RhPtAuIn (Pmmm) by r2SCAN meta-GGA -> asymmetry parameter of the electric field gradient at Rh 0.16, EFG V_zz (Pt) -10.6 ×10²¹ V/m², asymmetry parameter of the electric field gradient at Pt 0.36, EFG V_zz (Au) -10.0 ×10²¹ V/m², asymmetry parameter of the electric field gradient at Au 0.06
Cu2ZnSiSe2S2 (Fmm2) by GW (G₀W₀@r2SCAN) -> computed band gap E_g 2.07 eV